DFT results

compound	space group	system	theory	remark	result
AlN	-	lithium atom occupying an aluminum lattice site adjacent to a zinc atom occupying an aluminum lattice site, charge 0, spin 3/2, about Cs symmetry, nucleus: N with 2 Al at 1.86 Å, 1 Li at 1.96 Å and 1 Zn at 2.04 Å, 3.46 Å from the atom with the most spin	DD-PBE0 on HSE06 geometries	-	isotropic ¹⁴N hyperfine coupling a 5.70 MHz; axial ¹⁴N hyperfine coupling b (A∥ = a + 2b) 10.7 MHz; quadrupole coupling eQVzz/h of ¹⁴N 5.50 MHz; net spin on the atom (in its Voronoi cell) 0.697 electrons
GaN	-	cadmium atom occupying a gallium lattice site adjacent to a cadmium atom occupying a gallium lattice site, charge +1, spin 3/2, about C1 symmetry, nucleus: N with 3 Ga at 1.94 to 1.96 Å and 1 Cd at 2.23 Å, 3.6 Å from the atom with the most spin	HSE06	-	isotropic ¹⁴N hyperfine coupling a 6.03 MHz; axial ¹⁴N hyperfine coupling b (A∥ = a + 2b) 8.32 MHz; quadrupole coupling eQVzz/h of ¹⁴N 3.59 MHz; field-gradient asymmetry η 0.03; net spin on the atom (in its Voronoi cell) 0.522 electrons; net s spin on the atom (in its PAW sphere) 0.013 electrons
h-BN	No. 194	carbon atom occupying a nitrogen lattice site adjacent to a vacant boron site, at the measured lattice, charge -1, spin 1/2, about C1 symmetry, nucleus: N with 3 B at 1.44 to 1.47 Å, 2.79 Å from the atom with the most spin	r2SCAN on HSE06 geometries	a lower, rearranged state exists; in a test radical the isotropic part was over 25% off the all-electron value	isotropic ¹⁴N hyperfine coupling a 1.62 MHz; axial ¹⁴N hyperfine coupling b (A∥ = a + 2b) 1.67 MHz